First-principles data

Q: What does transition-state theory on optB88-vdW//r2SCAN+rVV10 (no better than guessing on published processes) give for the initial uptake of dichlorobis(cyclopentadienyl)hafnium with no inhibitor on bare cubic TaN(100), distorted versus amorphous SiO2 with 4.1 OH per nm² (precursor gas at 10 Pa) (remark: r2SCAN+rVV10 missed its lab check on sticking probabilities; first steps on ideal surfaces, not a film's selectivity; one patch of a glass that a learned potential made; the reference surface relaxed to a lower form; the slab has a lower form; this approach missed its lab check on selectivity; uptake on SiO2 may be too low; uptake on TaN(100) may be too high)?
A: The base-10 logarithm of the TaN(100)-to-SiO2 uptake rate ratio at 250 °C is 2.2 and the base-10 logarithm of the TaN(100)-to-SiO2 uptake rate ratio at 350 °C is 3.0.